First-principles data

HSE06@PBE predicts that Ga2InPAs2 in I-4m2 has a calculated band gap of 1.15 eV.
DFT-HSE06 gives CaO6PbTi2 in Pmm2, #25 a calculated band gap of 3.90 eV.
DFT-r2SCAN gives the (10-10) surface of NiCuSb2 in P-3m1 (7.0 Å film) a calculated band gap of 0.00 eV.
DFT-PBEsol predicts that AlInO3 in R-3c, #167 has a calculated band gap of 1.93 eV.
DFT-r2SCAN gives ordered Mg0.5Zn0.5O(0 1 0) in Cm, #8 (slab thickness = 6.5 Å) a calculated band gap of 2.61 eV. In the lab, Mg0.5Zn0.5O (alloy) shows a band gap of 4.5 eV (film).
HSE06@PBE predicts that ordered BiSbSe1.25S0.25Te1.5 in Pm, #6 has a calculated band gap of 0.36 eV.
DFT-PBE gives BaMg2Sb2(10-11) in P-3m1, #164 (slab thickness = 14.9 Å) a calculated band gap of 0.79 eV.
optB88-vdW predicts that antifluorite dimagnesium stannide in Fm-3m, #225 has a calculated band gap of 0.00 eV. Measurements on Mg2Sn (Fm-3m) find a band gap of 0.36 eV.
HSE06@PBE gives ordered Cd0.5Mg0.5Te(11-20) in P3m1, #156 (slab thickness = 6.9 Å) a calculated band gap of 2.92 eV.
DFT-r2SCAN gives ordered HfS1.25Se0.5Te0.25 in Cm, #8 a calculated band gap of 0.41 eV.
HSE06@PBE predicts that ordered Si0.5Sn0.5(10-10) in P6_3mc, #186 (H-passivated thin film, t = 3.7 Å) has a calculated band gap of 2.12 eV.
GW (G₀W₀@PBEsol) predicts that ordered AlAs0.5P0.5 in P-4m2, #115 has a calculated band gap of 1.81 eV.